Calculated properties

## Ba1 Fe1 N2 (C2/c)
r²SCAN results
logarithmic derivative of the magnetic moment with respect to volume: 1.08
bulk modulus B: 67.8 GPa

## Bi1 Hf2 Ni2 (P4/mbm)
r²SCAN results
⟨ε2^inter⟩ (800–2500 nm): 39

## Cu2 F8 K1 (I422)
r²SCAN results
E_f: -1.7 eV atom⁻¹

## Au1 Mo4 Ta5 (P4/mmm)
r²SCAN results
shear modulus of elasticity: 68.5 GPa
Young's modulus E: 187 GPa
Poisson's ratio ν: 0.36
mass density: 14.6 g/cm3
bulk modulus B: 229 GPa
universal anisotropy: 0.24

## K3NpSb2Se6 (C2/m), 237Np Mössbauer spectrum
r2SCAN+rVV10 results
Np isomer shift δ (vs. NpAl2): 22 mm/s

## Co2 Pt1 (I4_1/amd)
r²SCAN results
saturation magnetization: 1.32 T
spin polarisation P(EF): -77 %

## YRuZn2 (P21/m)
r²SCAN results
Y 4d partial density of states at the Fermi level per eV per Y atom: 0.60
Ru 4d partial density of states at the Fermi level per eV per Ru atom: 0.89
Zn 3d partial density of states at the Fermi level per eV per Zn atom: 0.015

## B4 Ca2 Co2 Rh3 (Fmmm)
r²SCAN results
unscreened free-carrier plasma energy ħω_p: 3.29 eV
minimum unscreened ħω_p over polarizations: 2.94 eV
lowest plasmon energy: 16.81 eV
−ε′/ε″ (633 nm): 0.01
solar absorptance of an opaque sample: 47 %
luminous transmittance T_lum for a 10 nm thin film: 28 %